Calculated properties

* hafnium metal (Hf) [No. 194], Clᵢ migration, at the highest saddle for diffusion within the (001) plane, Cl next to 6 Hf, host Hf displaced off the lattice sites: r2SCAN shortest Cl-Hf distance 2.33 Å, distance of Cl from the nearest ideal Hf site (a vacated one) 1.58 Å, length of Cl's hop 1.54 Å